Formula & Space group & System & Functional & Remark & Result \\
\hline
orthorhombic Ba4Au3Al & Pmm2, No. 25 & Al_Au^{0} center (site 2 of 3), pure-element reservoirs, 32-atom supercell & r2SCAN+SOC & doubtful: it includes the strain energy of another functional's geometry & formation energy 1.2 eV \\
MgScSe2 & P-3m1 & neutral Se vacancy (next to 6 Mg), 36-atom cell, from the pure elements & r²SCAN & - & formation energy 4.4 eV \\
monoclinic Pb2Zr3O8 & C2/m, No. 12 & - & GGA-PBEsol & - & bulk modulus K 85 GPa \\
orthorhombic La2CrFeB8 & Amm2, No. 38 & - & TPSS & - & N(E) within ~0.4 eV of E_F 0.251 states/eV per atom; DOS spin polarization near E_F 34.41 %; largest atomic spin magnetic moment 1.691 μ_B \\